Calculated properties

## orthorhombic C$_{6}$H$_{13}$ClN$_{2}$ (No. 36)
r2SCAN+D3(BJ) results
remark: without LO-TO splitting
maximum zone-center phonon frequency (no LO-TO splitting): 3155 cm-1

## tetragonal Cs1 H2 Rb1 (No. 123), (110)-plane biaxial strain: +1.2%
PET-MAD-S 1.6 (machine-learned potential) results
average volume per atom: 26.2 Å³ per atom

## cubic Fe11 Ir4 Mn1 (No. 221)
r2SCAN results
average volume per atom: 12.9 Å³ per atom

## rhombohedral Pb4 Se2 Sn3 Te5 (No. 160)
PBEsol results
formation energy from the elements: -0.38 eV per atom